DFT results

Li$_{2}$CrCl$_{4}$ (C2/c), neutral interstitial Cr, 28-atom supercell; PBEsol (remark: not the ground state); net magnetic moment of the simulation cell (spin only): 22 μ_B; max. atomic spin moment m$_{s}$: 3.867 μ_B
La$_{2}$Cu$_{4}$As$_{3}$ (I$\bar{4}$m2); PBEsol; density of states within about 0.4 eV of the Fermi energy: 0.476 states/eV per atom